- MgO (Fm-3m), Li on Mg's site next to Ti on Mg's site, charge 0, spin 1/2, about Cs symmetry, nucleus: Mg with 6 O at 2.07 to 2.13 Å, 2.96 Å from the atom with the most spin, mean of 2 alike: DD-PBE0 on HSE06 geometries (remark: the isotropic part lacks core polarization) isotropic part of the ²⁵Mg hyperfine tensor -0.38 MHz, axial component b of the ²⁵Mg hyperfine tensor (A∥ = A_iso + 2b) -0.16 MHz